We ran MACE-MPA-0 (machine-learned potential) on tetragonal Ni2Pd2GeSi (P4mm, No. 99) (periodic 1/1 multilayer) and found that its elastic Debye temperature is 310.9 K.
We ran PET-OMat-S (machine-learned potential) on orthorhombic MnFeCo2Si2 (Pmc2_1, No. 26) (periodic 1/1 multilayer) and found that its elastic Debye temperature is 517.3 K.